First-principles data

We ran PBEsol ΔSCF on r2SCAN+rVV10 geometries on a surface O atom (bonded to 2 Si, and to Zr of the adsorbate; 1.2 Å below the adsorbate-free surface's top heavy atom; one of 2 alike) beside intact adsorbed Zr(NMe2)4 on a-SiO₂ functionalized with OH at 4.1 groups/nm² (coverage 0.69 per nm²) (remark: its lab check passed, but had no case like this; one small patch, and a learned potential made the glass; the surface is metastable, as it has a lower form; at best metastable, as a reacted form is lower) and found that its O 1s core ionization energy (relative to the vacuum level of the surface with no adsorbate, calibrated using one experimental peak) is 537.51 eV and its O 1s binding energy shift relative to the substrate peak is -0.65 eV.

When an O atom (bonded to 3 Ru of the surface; one of 2 alike) of reacted O2 (split into 2 × O (on Ru)) on pristine ruthenium (0001) substrate (coverage 0.99 per nm²) is calculated with RPBE ΔSCF on r2SCAN+rVV10 geometries (remark: other products may be lower), the BE(O 1s) relative to the Fermi edge with single-line experimental calibration is 530.27 eV.